Compound & Symmetry & Case & Functional & Remark & EA [eV] & measured \\
\hline
ferroelectric orthorhombic HfO2 & - & (100) slab, 5.2 Å slab & PBE & - & 3.48 & HfO2 (phase not stated): electron affinity 2.5 eV \\
cubic AlP & - & (110) slab, 5.8 Å slab & LDA & - & 5.37 & - \\
Al2PAs & Pmn21 & (100) slab, 3.9 Å slab & HSEsol & - & 3.59 & - \\
orthorhombic InS & Pnnm & (001) surface, 3.9 Å film & PBEsol & - & 4.15 & - \\
Cs2SnI6 double perovskite & - & (111) slab, 7.0 Å slab & PBE & - & 5.06 & - \\
InGaAlP3 & Imm2 & (010) surface, 8.0 Å film & PBE & - & 4.09 & - \\
MoSSe & P63mc & isolated sheet, 2 monolayers & optB88-vdW & doubtful & 3.86 & - \\
WSSe & P-3m1 & isolated sheet, 2 monolayers & PBE+D3(BJ) & - & 4.22 & - \\
MgSnCTe & R3m & (11-20) surface, 5.8 Å film & PBE & - & 4.15 & - \\
GaAl2As3 & I-4m2 & (100) slab, 8.0 Å slab & PBEsol & - & 4.25 & - \\
Hf4PtS8TeSe & - & isolated sheet & PBE & - & 4.93 & - \\
InGaBi2 & P3m1 & (11-20) slab, 6.9 Å slab & PBEsol & - & 4.23 & - \\
CuAlTe2 & I-42d & (110) surface, 8.5 Å film & WC & - & 3.89 & - \\
CdZnTe2 & P3m1 & (11-20) slab, 9.0 Å slab & PBE+D3(BJ) & - & 3.71 & - \\
GaAl2P3 & P3m1 & (11-20) slab, 5.8 Å slab & r2SCAN & - & 5.03 & - \\
WSiC2 & P63mc & (11-20) slab, 6.2 Å slab & PBEsol & - & 4.79 & - \\
Al2S3 & R-3c & (0001) surface, 8.2 Å film & r2SCAN & - & 4.49 & - \\
InAlPAs & P3m1 & (11-20) slab, 4.1 Å slab & PBE+D3 & - & 3.77 & - \\
Pb3Cd2Te5 & C2/m & (100) surface, 12.8 Å film & PBE & - & 4.13 & - \\
Hg5Se4Te & I-4m2 & (100) slab, 8.8 Å slab & PBEsol+D3 & - & 4.57 & - \\
MgBr2 & - & sheet & HSE06@PBE & - & 1.85 & - \\
cubic CdS & F-43m & (110) slab, 10.5 Å slab & PBE0@PBE & - & 3.90 & CdS (P63mc): electron affinity 4.5 eV (approximate value) \\
GeSiO4 & P-421m & (100) slab, 8.6 Å slab & r2SCAN & - & 5.20 & - \\
InGaSeTe & R3m & isolated sheet, thickness 1 layer & r²SCAN+D3(BJ) & doubtful & 3.48 & - \\
Li2TaNbO6 & R-3 & (11-20) surface, 5.2 Å film & PBE & doubtful: the cells may differ in a second way, such as a distortion that only some of them made, so their differences needn't come from the stated change & 3.02 & - \\
beta-Si3N4 & P63/m & (0001) slab, 5.9 Å slab & PBE & - & 3.91 & Si3N4 (amorphous): electron affinity 2 eV \\
SnS2 & - & neutral S monovacancy in a sheet, 36 atoms per supercell & HSE06@PBE & - & 4.85 & - \\
Mg2SnS3 & P-3m1 & (10-10) slab, 13.1 Å slab & PBEsol & - & 3.23 & - \\
Na3Cl2I & P-3m1 & (11-20) slab, 8.5 Å slab & PBE & - & 2.28 & - \\
InCu3O2 & P2 & (100) slab, 4.5 Å slab & PBEsol & - & 4.81 & - \\
GaAlP2 & R3m & (11-20) slab, 3.9 Å slab & PBEsol & - & 3.85 & - \\
BiSbSeTe2 & R3m & isolated sheet, 3 monolayers & r²SCAN+D3(BJ) & doubtful & 4.16 & - \\